DFT results

At the r2SCAN ΔSCF on r2SCAN+rVV10 geometries level, a C atom (in C6H17HfN2Se; bonded to 2 H, N and C; one of 2 alike) of the adsorbed product of the step O-Hf(NEtMe)3* + H2Se → O-Hf(NEtMe)2(SeH)* + HNEtMe (earlier: Hf(NEtMe)4 binds at O-H and loses NEtMe as HNEtMe) on (101)-oriented α-cristobalite SiO₂ with a single-silanol surface concentration of 4.9 × 10¹⁴ cm⁻² (θ = 0.61 nm⁻²) (remark: not checked against measurements; the product may have lower forms) shows a ΔBE(C 1s) vs. gas-phase TEMAHf (reference C bonded to 2 H, N and C) of -0.28 eV, an initial-state part of the C 1s shift (relative to C bonded to 2 H, N and C in gaseous Hf(NEtMe)4) of 0.35 eV and a final-state (screening) part of the C 1s shift (relative to C bonded to 2 H, N and C in gaseous Hf(NEtMe)4) of -0.63 eV.